* ordered Ga0.75Al0.25As in I222, under +0.5% of biaxial strain in the (100) plane: GGA-PBEsol lattice constant b 5.717 Å, lattice constant c 11.44 Å
* Cu2O in Cmme, under +2.4% of biaxial strain in the (110) plane: GGA-PBE lattice constant b 6.239 Å, lattice constant c 4.412 Å
* Cl5F3I3Sb in P1: PBE+D3(BJ) (remark: doubtful) lattice constant b 6.935 Å
* O8Sn3W in Pmmm, Sn-site Ga (GaSn) (site 1 of 3), 11.1% Ga: GGA-PBEsol lattice constant b 6.717 Å, lattice constant c 6.815 Å, mean distance from the doped site to its 6 nearest neighbours 2.020 Å, change in volume per atom -2.665 %
* As3SbSe2Te4 in Pm: GGA-PBEsol (remark: doubtful) lattice constant b 4.023 Å, lattice constant c 9.742 Å
* ordered Sb2Se0.5Te2.5 in C2/m, Sb-site Si (SiSb) (next to 2 Se and 4 Te), 25% Si: rev-vdW-DF2 lattice constant b 4.143 Å, lattice constant c 7.189 Å, mean distance from the doped site to its 6 nearest neighbours 2.881 Å, change in volume per atom -4.871 %
* Hf2SnS3Se3, sheet: GGA-PBEsol (remark: doubtful) lattice constant b 19.18 Å
* Na2PS3 in C2/m, Na-site Ba (BaNa) (site 2 of 2), 1 in 12: r²SCAN (remark: doubtful) lattice constant b 11.34 Å
* ordered InGa0.5Al0.5O3 in Cm: GGA-PBEsol lattice constant b 3.166 Å, lattice constant c 5.975 Å
* GeO7Sc2Si in Cm, O-site N (NO) (site 3 of 5), 14.3% N: r²SCAN lattice constant b 8.694 Å, lattice constant c 4.875 Å, mean distance from the doped site to its 2 nearest neighbours 1.728 Å, change in volume per atom 2.219 %
* GeS, atomically thin sheet: GGA-PBEsol (remark: doubtful) lattice constant b 3.983 Å
* LiO4Cl in Cmcm: GGA-PBE (remark: doubtful) lattice constant b 7.453 Å, lattice constant c 6.357 Å